Q: What does r2SCAN+U give for UNp<sub>2</sub>O<sub>6</sub> [Immm]?
A: The enthalpy of formation is -3.67 eV per atom.

Q: What does DFT (r2SCAN) give for RaV2O6 [C222]?
A: The enthalpy of formation is -2.82 eV per atom.

Q: What does DFT (r2SCAN) give for Zr<sub>2</sub>Co<sub>2</sub>Si [Cmmm]?
A: The enthalpy of formation is -0.38 eV per atom.

Q: What does r2SCAN+rVV10 give for ordered Ta<sub>0.5</sub>Nb<sub>0.5</sub>Te<sub>2</sub> [P1]?
A: The enthalpy of formation is -0.48 eV per atom.